LuBiO4 (space group #14) by r2SCAN + spin-orbit coupling (remark: The undoped crystal's own electrons and holes change the coefficient by 10 μV/K or more up to 10¹⁹ per cm³ at 900 K, and the second set's often at heavier doping and lower temperature too. Those values, of which some even have their sign reversed, hang on the gap, and on giving electrons and holes the same relaxation time. r2SCAN usually makes a gap too narrow. HSE06 gives these bands a gap of 2.15 eV; The holes are so heavy that they may hop rather than move in bands, which the calculation assumes) => S_undoped(900 K) with DOS scattering -564 μV/K
2H-gallium(III) antimonide, for T = 300 K by r2SCAN+rVV10 => phonon frequency at which cumulative κ_lat reaches 50% of the total 42 cm-1, phonon frequency at which cumulative κ_lat reaches 90% of the total 84 cm-1